First-principles data

Compound, Case, Functional, Remark, Result
InGaZnO4 in a low-density amorphous state at 5.24 g/cm³, "O atom (bonded to 1 In and 2 Ga; to 1 In, 2 Ga and 1 Zn without the defect; 3.62 Å from the defect) at an O vacancy holding one H (charge +1; as H on metal; the missing O was bonded to 2 In and 2 Zn; nearest metals Zn at 1.7 Å, In at 2.3 Å, Zn at 2.4 Å, In at 2.8 Å and Zn at 4.3 Å)", DFT-r2SCAN, "not checked against measurements; a learned potential made the glass; includes a lasting rearrangement of the glass; without the cell's charged background, about 0.2 eV higher per unit of positive charge; with the core hole its sign may differ", "O 1s binding energy shift in the initial-state approximation, relative to the O mean in the pristine film 0.18 eV; O 1s binding energy shift without final-state effects, relative to the same atom in the absence of the defect -0.58 eV"
amorphous SiO2 with 4.1 OH per nm², "reaction O-H* + SiMe3Cl → O-SiMe3* + HCl (first ligand exchange), 1.45 nm² cell", transition-state theory on HSE06-D3(BJ)//r2SCAN+rVV10, r2SCAN+rVV10 missed its lab check on barriers; one patch of a glass that a learned potential made; the reference surface relaxed to a lower form, log10 of the rate constant in s⁻¹ from the adsorbed state at 400 °C 0.7
bare Ru(0001), "reaction Ru(chd)(CO)3 → C9H7O3Ru* + H* (by C-H scission; Ru(chd)(CO)3 = tricarbonyl(1,3-cyclohexadiene)ruthenium) at a full inhibitor layer of trimethoxy(propyl)silane (bound by Si(nPr)(OMe)3 → SiC6H15O3* + ½ H2; 1.9 per nm²), 1.57 nm² cell, gas at 10 Pa", transition-state theory on optB88-vdW//r2SCAN+rVV10, "not checked against measurements; an unconfirmed saddle; the inhibitors move aside, over an unknown barrier; with estimated vibrations", decadic logarithm of the rate coefficient in s⁻¹ for reaction out of the adsorbed state at 250 °C -4.9
amorphous HfO2 with 6.7 OH per nm², "reaction [C4H9S]* + Hf(MeCp)2Me(OMe) → Me* + [C4H9S]Hf(MeCp)2(OMe) (Hf(MeCp)2Me(OMe) = methoxo(methyl)bis(methylcyclopentadienyl)hafnium) at a full inhibitor layer of butanethiol (bound by BuSH + OH* → C4H9S* + H2O; 3.3 per nm²), 1.19 nm² cell, gas at 10 Pa", transition-state theory on rev-vdW-DF2//r2SCAN+rVV10, not checked against measurements; one patch of a glass that a learned potential made; with estimated vibrations, Arrhenius activation energy of the reaction from the adsorbed state at 250 °C 1.74 eV; decadic logarithm of the rate coefficient in s⁻¹ for reaction out of the adsorbed state at 250 °C -6.3; log10 of the backward rate constant (s⁻¹) at 250 °C 9.0; log10 of the reaction probability at 250 °C -17.3
aqueous cleavage of the B-N bond of B(OH)2-NHBH2 (a cluster model of boron nitride) by acid hydrolysis with H3O⁺, "1 M etchant, 3 more waters treated explicitly, associative channel, distinct from the lowest-lying path found", ωB97M-V/C-PCM//B3LYP-D4, "this method missed its lab check; probably too high, as the hydronium must stay beside the bond", "overall free-energy barrier ΔG‡ (25 °C, largest climb from the reactants or any earlier minimum) 119.2 kJ mol⁻¹"
H-terminated Si(100)-(2×1) (one H per dimer atom), "band of the Si-H stretch of SiH bonded to three Si (one mode per cell) at the reacting site before the step Si-H* + HfCl4 → Si-Cl* + HfHCl3, 1.2 nm² per periodic cell", r2SCAN+rVV10, -, vibrational frequency in the harmonic approximation 2156 cm-1; Morse estimate of the anharmonic vibrational wave number 2075 cm-1; harmonic frequency with H replaced by D 1551 cm-1